First-principles data

At the DD-PBE0 on HSE06 geometries level, a defect pair of silicon-site vanadium and carbon-site fluorine in 4H-silicon carbide (4H polytype, charge +3, spin 1/2, on the quasi-cubic site of C and the quasi-cubic site of Si, about C1 symmetry, nucleus: Si with 4 C at 1.86 to 1.90 Å, 3.23 Å from the atom with the most spin) (remark: the isotropic part lacks core polarization) shows an isotropic ²⁹Si hyperfine coupling a of -10.4 MHz and an axial ²⁹Si hyperfine coupling b (A∥ = a + 2b) of -0.73 MHz. According to PBEsol on HSE06 geometries, S on Si's site next to S on Si's site in diamond cubic Si [Fd-3m] (charge +1, spin 1/2, about D3d symmetry, nucleus: Si with 4 Si at 2.35 to 2.37 Å, 2.36 Å from the atom with the most spin, mean of 12 alike) (remark: probably depends on the cell's size; sensitive to the k-mesh; the isotropic part lacks core polarization) has an isotropic ²⁹Si hyperfine coupling a of 2.49 MHz and an axial ²⁹Si hyperfine coupling b (A∥ = a + 2b) of -0.27 MHz.